First-principles data

Calculations on In3AgAu2Y2Ca in Cm, no. 8 with PET-MAD-S 1.6 (machine-learned potential) yield a Voigt–Reuss–Hill shear modulus of 29.88 GPa, a VRH-averaged elastic modulus E of 78.13 GPa, a highest Γ-point phonon frequency of the simulation cell of 189.0 cm-1, a total energy with respect to the Amm2-ordered phase of -4.100 meV/atom, a Poisson's ratio (Voigt–Reuss–Hill average) of 0.308 and a longitudinal sound speed in the polycrystalline material of 3.557 km s⁻¹. Calculations on cubic antiperovskite SnSr3O with WC yield a Voigt–Reuss–Hill shear modulus of 39.20 GPa, a VRH-averaged elastic modulus E of 93.04 GPa, a stiffness matrix element C11 of 97.48 GPa, a stiffness matrix element C12 of 25.53 GPa, a stiffness matrix element C44 of 41.50 GPa and a Poisson's ratio (Voigt–Reuss–Hill average) of 0.187.